compound; case; functional; remark; stable charge with the Fermi level at the VBM of amorphous La2O3 [e]; stable charge with the Fermi level at the CBM of amorphous La2O3 [e]
an O vacancy with added 2 F near the interface of amorphous La2O3 on amorphous SiO2; 1.8 Å into the amorphous La2O3 from interface 1; HSE; "one site in one model; shallow levels aren't counted; includes a wider rearrangement of the stack"; 2; 0.00